Task: estimate the r2SCAN result for a P–Ga defect pair (P_{Ge}–Ga_{Si}) in zinc-blende Si0.5Ge0.5 (atomically ordered alloy, C_3v-symmetric defect with q = 0).
Answer: ⟨d(P–Si)⟩ (defect P, 3 neighbors, 64-site cell, 1 k-point) 2.335 Å and net integrated spin magnetization 0 μ_B